Q: What does r²SCAN+SOC give for Sr4BiTeSBr in I-4m2?
A: The volume per atom is 34.8 Å3/atom.

Task: estimate the PET-OMAD-S (machine-learned potential) result for CdGa4P4S in R3m.
Answer: elastic stiffness c44 33.61 GPa, Poisson's ratio (Hill) 0.277, v_L (polycrystal) 5.394 km/s, polycrystalline transverse sound velocity 2.994 km/s and Debye characteristic temperature from elastic data 360.4 K